Calculated properties

Within r2SCAN, AuCuRb2C4 (space group No. 47) is found to have a calculated VBM–CBM gap of 1.92 eV.
NbWS2Se2 (space group No. 8) was studied in rVV10, where its volume per atom equals 20.6 Å^3/atom.
Within PBEsol, NaHS (space group I4/m) (+1.2% biaxial strain in the (001) plane) is found to have an ε_s of 10.7.
AuLaSi (space group No. 119) was studied in MACE-MPA-0 (machine-learned potential), where its C44 equals 27.69 GPa, its ν (Hill average) equals 0.325, its longitudinal wave velocity of the polycrystalline aggregate equals 3.802 km s⁻¹, its aggregate shear-wave velocity V_S equals 1.935 km s⁻¹ and its Debye temperature from elastic wave velocities equals 225.1 K.
La2LiC3O9F (space group No. 187) was studied in PBEsol (remark: doubtful), where its hole effective mass (harmonic mean over directions) equals 1.876 mₑ.
Cu3Nb (space group No. 221) was studied in HSE06 (remark: without LO-TO splitting), where its highest Γ-point phonon frequency equals 162 cm-1.
Experiment gives As2O3 (monoclinic, P21/c) at ambient pressure a band gap of 4.0 eV. Within HISS, As2O3 (space group P31c) (at 2.5 GPa) is found to have a calculated minimum direct band gap of 4.514 eV.
Within rMS-RPBEl, W5Ti4 (space group No. 164) is found to have an electronic density of states near the Fermi level (within about 0.2 eV) of 1.299 states/eV per atom.
Within HISS, MgAlGaSnAs4 (space group I-4) (remark: without LO-TO splitting) is found to have a highest Γ-point phonon frequency of 347 cm-1.
LiScC (space group F-43m) was studied in LDA, where its volume per atom equals 11.8 Å^3/atom.
ordered Hf0.5Zr0.5RhSb (space group No. 160) was studied in HSE06 (remark: doubtful: it includes the strain energy of another functional's geometry), where its ΔH_f equals -1.26 eV/atom.
ordered Sc0.875Ga0.125N (space group No. 65) was studied in r2SCAN, where its min. optical phonon freq. at Γ (imag. as negative) equals 110.8 cm-1, its average κ_L at 300 K equals 7.297 W/m·K and its isotopically pure lattice thermal conductivity κ_pure at 300 K, averaged over x, y and z equals 7.302 W/m·K.